{"compound": "Al(CH₃)F₂* → AlF₂* + CH₃* on Al/Ru-terminated RuAl(110)", "method": "rev-vdW-DF2", "remark": "this method puts whole depositions too far uphill", "reaction energy with each species adsorbed separately [eV]": -0.09}
{"compound": "Fe(C₂H₃O₂)₂(H₂O)₄+ + C₂H₃O₂- = Fe(C₂H₃O₂)₃(H₂O)₃ + H₂O (aqueous)", "system": "ligand, in any protonation state: acetate", "method": "ωB97M-V/SMD//B3LYP-D4 with no outer waters", "remark": "this method missed its lab check; the method's mean absolute error on like measurements is 9.3 log units", "log stability constant (log₁₀ K) at 25 °C": 9.8, "Δ_rG⦵(25 °C) [kJ mol⁻¹]": -56.1}
{"compound": "ferroelectric Pca2_1 Hf₀.₅Zr₀.₅O₂(001) film sandwiched between Mo(110) electrodes under short-circuit conditions", "system": "8 cation planes thick, ordered alloy, bcc Mo strained to fit the film, abrupt single-domain model, polarization counted from cubic fluorite, with Ti in place of all the outermost cations at its top interface, polarized toward the top interface", "method": "LDA on r2SCAN+rVV10 geometries", "remark": "not checked against measurements", "change in electron barrier height at the top interface relative to the stoichiometric interface [eV]": 0.66}
{"compound": "C adatom on Ir(100)", "method": "transition-state theory on RPBE with r2SCAN+rVV10's prefactor", "remark": "the same calculation in r2SCAN+rVV10 missed its lab check on barriers", "jump rate per path along the easiest diffusion direction at 25 °C [s⁻¹]": 0.00079, "jump rate per path along the easiest diffusion direction at 100 °C [s⁻¹]": 1.3, "jump rate per path along the easiest diffusion direction at 250 °C [s⁻¹]": 5700, "jump rate per path along the easiest diffusion direction at 400 °C [s⁻¹]": 600000}
{"compound": "amorphous GaZnO_x (Ga/Zn = 2/1)", "system": "96 O atoms, no defects, quench #8", "method": "r2SCAN", "remark": "not checked against measurements; a learned potential made the glass", "σ of the initial-state O 1s CLS over atoms [eV]": 0.35, "minimum initial-state O 1s binding energy shift relative to the mean [eV]": -0.94, "highest O 1s binding energy shift from the atoms' average in the initial-state approximation [eV]": 0.85}
{"compound": "non-crystalline In₂O₃", "system": "In atom (bonded to 4 O at 2.03 to 2.11 Å), no defects, quench #7", "method": "r2SCAN", "remark": "such values missed their lab check, which had only other elements; a learned potential made the glass", "¹¹⁵In nuclear quadrupole coupling constant (C_Q) [MHz]": -280, "EFG tensor asymmetry": 0.79}
{"compound": "third intermediate in the aqueous cleavage of the Si-N bond of SiF2-NH in the ring SiF2NH(SiH2NH)2 (a cluster model of silicon nitride) by water (helped by H3PO4)", "system": "3 further explicit waters, etchant at 1 mol/L, associative path; at this point: adduct", "method": "ωB97M-V/SMD//B3LYP-D4", "WBI(Si–N_leaving)": 0.66, "IAO charge on the central Si atom [e]": 1.85, "partial charge on the leaving nitrogen from intrinsic atomic orbital analysis [e]": -1.20}
{"compound": "α-cristobalite SiO2(101) with 4.9 single silanols per nm²", "system": "band of the O-H stretch of weakly hydrogen-bonded OH bonded to Si (one mode per cell) at the reacting site after the step O-HfCl3* + H2Se → O-HfCl2(SeH)* + HCl (earlier: HfCl4 binds at O-H and loses Cl as HCl), 1.6 nm² cell", "method": "rev-vdW-DF2", "remark": "the product may have lower forms", "average length of the stretching bonds [Å]": 0.992}